Calculated properties

AuGaNBr in R3m, No. 160 by PET-OMAD-S (machine-learned potential) -> lowest zone-center optical phonon frequency (negative if imaginary) -61.16 cm-1
BiSbSeTe2 in R3m, No. 160, (0001)-plane biaxial strain: +3.6% by PBE+D3(BJ) -> lowest zone-center optical phonon frequency (negative if imaginary) 43.40 cm-1
Nb2WTiO8 in Pm by SevenNet-l3i5 (machine-learned potential) -> lowest zone-center optical phonon frequency (negative if imaginary) -42.89 cm-1
In2NiSn in Fm-3m, No. 225 by PET-OMat-S (machine-learned potential) -> lowest zone-center optical phonon frequency (negative if imaginary) -79.79 cm-1
CuH in P63mc by PBEsol -> lowest zone-center optical phonon frequency (negative if imaginary) 92.42 cm-1
ordered GaTe0.5Se0.5, sheet by r2SCAN -> lowest zone-center optical phonon frequency (negative if imaginary) 56.85 cm-1
MoPb2 in P6222, No. 180 by PET-OMat-S (machine-learned potential) -> lowest zone-center optical phonon frequency (negative if imaginary) 34.36 cm-1
Sb2Te3 in R-3m by optB88-vdW -> lowest zone-center optical phonon frequency (negative if imaginary) 44.06 cm-1
HfCoSi in F-43m, No. 216 by PET-OMat-S (machine-learned potential) -> lowest zone-center optical phonon frequency (negative if imaginary) 199.9 cm-1
Ge3Sb4 in P63/m, No. 176 by PET-OMat-S (machine-learned potential) -> lowest zone-center optical phonon frequency (negative if imaginary) 20.77 cm-1
LiAgGa2 in P2/m by MACE-MPA-0 (machine-learned potential) -> lowest zone-center optical phonon frequency (negative if imaginary) 42.45 cm-1
ordered Mg0.5Zn0.5O in P4/mmm, No. 123, ε_[100] = -1.5%, uniaxial by PBEsol -> lowest zone-center optical phonon frequency (negative if imaginary) 183.8 cm-1, mean electronic dielectric constant ε∞ 4.255
wurtzite CdSe in P63mc, +1.5% biaxial strain in the (0001) plane by SevenNet-0+D3(BJ) (machine-learned potential) -> lowest zone-center optical phonon frequency (negative if imaginary) 33.74 cm-1
hcp Cd by r2SCAN -> lowest zone-center optical phonon frequency (negative if imaginary) 35.29 cm-1
ordered Sn0.5Si0.5O2 in Cmmm, No. 65, (100)-plane biaxial strain: -3% by MACE-MPA-0 (machine-learned potential) -> lowest zone-center optical phonon frequency (negative if imaginary) 131.6 cm-1
HfRu5N6 in P-6m2, No. 187 by MACE-MPA-0 (machine-learned potential) (remark: doubtful: it relaxed to a cell whose proportions differ from the given one's by over 8%) -> lowest zone-center optical phonon frequency (negative if imaginary) -55.80 cm-1